First-principles data

crystal	system	theory	remark	result
a Si dangling bond (backed by three C) near the interface of nitrided SiO2 on the polar faces of 4H-SiC	0.7 Å into the 4H-SiC from interface 1, the Si face, (0001), of 4H-SiC against nitrided SiO2, total charge 0, reaction: Si-H + NH3 → Si-NH2 + H2	HISS	one path at one site in one model; an end point may not be fully relaxed; not checked against measurements	ΔETS relative to a lone neutral passivated DB and NH3 gas 1.75 eV; product-state energy referenced to the isolated neutral passivated defect and gaseous NH3 1.42 eV
near-interface As dangling-bond trap with Al, Ga and In back bonds (one of each) for Al2O3 on As-terminated In0.5Ga0.5As(001)	1.0 Å into the In0.5Ga0.5As from interface 2, the lower As-terminated (001) face of In0.5Ga0.5As against Al2O3, total charge 0, reaction: As-H + NH3 → As-NH2 + H2	HSE	one path at one site in one model; an end point may not be fully relaxed; more than one step, with one saddle converged; not checked against measurements	ΔETS relative to a lone neutral passivated DB and NH3 gas 2.56 eV
•Si≡O3 defect near the interface of SiO2 on Si-strained Si0.75Ge0.25(001)	3.6 Å into the amorphous SiO2 from interface 2, total charge 0, reaction: Si-H + NH3 → Si-NH2 + H2	r2SCAN+rVV10	one path at one site in one model; not checked against measurements	ΔETS relative to a lone neutral passivated DB and NH3 gas 1.15 eV